Simulation summary

## V₆PbGe (P6̄m2)
PET-OMAD-S (machine-learned potential) results
ΔEf: 0.02 eV per atom